Calculated properties

crystal; space group; theory; reflection dip wavelength λ_dip [nm]; reflectance at the local minimum of the reflection spectrum [%]
Hf3ZrBN3; Pm-3m; DFT-r2SCAN; 700; 49
Ti4Rh4Pt5; #87; DFT-r2SCAN; 650; 59
BaYAu; #129; DFT-r2SCAN; 580; 42
K3Cu2Br7; #139; r²SCAN+U+rVV10; 460; 1
ZrZn7; #123; DFT-r2SCAN; 570; 59
LaMg5Cu2; #71; DFT-r2SCAN; 400; 55
cubic Laves phase TaBe2; -; DFT-r2SCAN; 540; 45
MgIrZnSi; #186; DFT-r2SCAN; 530; 45
La2PdAu3Ga4; #115; DFT-r2SCAN; 400; 37
Ta2IrPd6; #12; DFT-r2SCAN; 410; 54
Sc4Rh5Cu; #123; DFT-r2SCAN; 430; 37
V2MoFe; #123; DFT-r2SCAN; 740; 56
Hf4C2S; #166; DFT-r2SCAN; 460; 34
Cr3Mn; #123; DFT-r2SCAN; 570; 42
Y2SiAs; #63; DFT-r2SCAN; 620; 32
TiPd3In; C2/m; DFT-r2SCAN; 420; 53
ZrNbAlC; #186; DFT-r2SCAN; 520; 44
TaCrSi; #189; DFT-r2SCAN; 580; 55
LiIrIn2; #225; DFT-r2SCAN; 480; 38
L21 YbPd2Sn; -; DFT-r2SCAN; 440; 32
Ni2S; C2/c; DFT-r2SCAN; 690; 51
CmSiO4; I41/amd; DFT-r2SCAN; 410; 3
ScRhPdPt; #47; DFT-r2SCAN; 620; 48
La4Rh7Ga6; #229; DFT-r2SCAN; 600; 45
Ir2NiGe; #69; DFT-r2SCAN; 450; 55
InTeS; Cmcm; r²SCAN+rVV10; 710; 27
U2IrC2; I4/mmm; DFT-r2SCAN; 400; 45
Sc3Cu4Ga2; #12; DFT-r2SCAN; 460; 39
Sc2CoNi; #123; DFT-r2SCAN; 600; 39
BiO2; #136; DFT-r2SCAN; 700; 5
AgInS2; Pmn21; r²SCAN+rVV10; 440; 20
CaYPd4Ga2; P-6m2; DFT-r2SCAN; 400; 37